Computed values

| Compound | System | Method | Remark | O K-edge absorption onset at a cross section of 0.25 Mb [eV] | Intensity-weighted mean energy of the O K-edge absorption (528–548 eV) [eV] | Position of the 1st of 3 absorption peaks at the O K edge [eV] | O K-edge XAS peak position (peak 2 of 3) [eV] | Oxygen K-edge NEXAFS peak position (3rd peak out of 3) [eV] |
|---|---|---|---|---|---|---|---|---|
| amorphous InZnO_x (In/Zn = 1/2) | O atom (neighbours Zn at 2.01 Å (which has 4 O), Zn at 2.03 Å (4 O), In at 2.21 Å (6 O), In at 2.23 Å (5 O)), defect-free, quenched sample 2, 1 eV broadening, energy scale calibrated to ZnO's measured peak | LAK with a full core hole on r2SCAN geometries | such values missed their lab check; a learned potential made the glass | 531.29 | 538.47 | 532.6 | 538.3 | 544.0 |